{"compound": "formation of Mo(N(CH₃)₂)* and N(CH₃)₂* from Mo(N(CH₃)₂)2* on the Mo(321) slab", "method": "optB88-vdW//rev-vdW-DF2", "remark": "the same calculation in rev-vdW-DF2 missed its lab check", "intrinsic activation energy of the surface step, from the adsorbed reactant [eV]": 0.37}
{"compound": "surface reaction RuCl(CO)₂_ads → Ru(CO)₂_ads + Cl_ads on single-crystal Ru(0001)", "method": "optB88-vdW//rev-vdW-DF2", "remark": "the same calculation in rev-vdW-DF2 missed its lab check", "intrinsic activation energy of the surface step, from the adsorbed reactant [eV]": 0.09}